Simulation summary

Calculations on ordered ScTa0.5Nb0.5N2 (No. 160) (superlattice period 2 + 2) with r2SCAN meta-GGA yield a volume of 11 Å³ per atom.
With PET-OMat-S (machine-learned potential), we obtain for CaCoAuSiGe (No. 44) (superlattice period 3 + 3) a volume of 18 Å³ per atom.
With HSE06 hybrid DFT, we obtain for ordered Cs0.5Rb0.5AgCdSe2 (No. 115) (superlattice period 2 + 2) a volume of 29 Å³ per atom.
Calculations on Ba2Pt2InSnGe4 (P4mm) (1 + 1 superlattice) with r2SCAN meta-GGA yield a volume of 24 Å³ per atom.